- SrLa4P5 (space group Immm): r2SCAN+rVV10 energy of formation -1.63 eV/atom
- AmBrCl2 (space group Pm): r2SCAN+rVV10 electron density of states mass 16 m_e, effective density of conduction states at 300 K 1.6e+21 per cm³, distance to the next conduction band of its spin 0.00 eV, distance to the conduction bottom of the other spin 2.67 eV, hole mass 7.3 m_e, hole density of states mass 5.5 m_e
- Cs3RuF6 (space group C2/m): DFT-r2SCAN field gradient Vzz (Ru) 19.6 ×10²¹ V/m², field gradient's asymmetry (Ru) 0.62, quadrupole coupling size (Ru) 218 MHz, highest NQR line (Ru) 61.4 MHz
- TaNb (space group Cmmm): DFT-r2SCAN permittivity at 633 nm (ε1) -2.6, permittivity at 633 nm (ε2) 11
- FeNi5P (space group P4/mmm): DFT-r2SCAN volume 11.2 Å³/atom
- Sr2AgZn (space group Fm-3m): DFT-r2SCAN states at the Fermi level 0.84 per eV per atom
- Pd12Ga3Sb (space group P4/mmm): DFT-r2SCAN mean interband ε2 from 800 to 2500 nm 38
- Ti4W2Ga3C3 (space group C2/c): DFT-r2SCAN energy of formation -0.66 eV/atom